| Compound | System | Theory | Remark | Result |
|---|---|---|---|---|
| amorphous InGaO_x (In/Ga = 1/5) | metal with the most spin at an O vacancy (charge +1) | r2SCAN | not checked against measurements; a learned potential made the glass; this method's Ga and In couplings were 30 to 70% too small in two measured radicals; the isotropic part lacks core polarization; such forms are almost never the stable ones; some sites may ionize in a larger cell | mean ¹¹⁵In Fermi-contact coupling over 5 sites that are In 3690 MHz; ¹¹⁵In contact hyperfine constant (min over sites where that atom is In, N = 5) 2028 MHz; Fermi-contact term of the ¹¹⁵In hyperfine interaction (highest value among 5 sites where that atom is In) 6729 MHz; 1σ dispersion of A$_{iso}$(¹¹⁵In) among 5 sites where that is In 1814 MHz |
| H_i defect in amorphous In-W-Zn oxide, cation ratio In:W:Zn = 3:1:2 | 155-atom supercell, sample 6 | HSE06 (relaxed in HSE06) + transition-state theory with r2SCAN prefactors | a learned potential made the glass; the activation energy is too high, to judge by measurements on In-Ga-Zn oxides | log10 of the defect diffusion coefficient in cm²/s for charge state +1 at 100 °C -17.0; log10 of the defect diffusion coefficient in cm²/s for charge state +1 at 200 °C -13.7; log10 of the defect diffusion coefficient in cm²/s for charge state +1 at 300 °C -11.6; log10 of the defect diffusion coefficient in cm²/s for charge state +1 at 400 °C -10.1 |